{"compound": "tetragonal WO3", "space_group": "P4/nmm", "method": "PET-MAD-S 1.6 (machine-learned potential)", "lowest optical phonon frequency at Γ (imaginary shown as negative) [cm^-1]": -117.8}
{"compound": "trigonal HgZnSTe", "space_group": "P3m1", "method": "DFT-LDA", "lowest optical phonon frequency at Γ (imaginary shown as negative) [cm^-1]": 30.07}
{"compound": "rhombohedral GeIn2Te4", "space_group": "R-3m", "method": "DFT-LDA", "lowest optical phonon frequency at Γ (imaginary shown as negative) [cm^-1]": 35.62}
{"compound": "Ti2Pt2GeSi", "space_group": "Pmn21", "method": "SevenNet-0 (machine-learned potential)", "lowest optical phonon frequency at Γ (imaginary shown as negative) [cm^-1]": 36.27}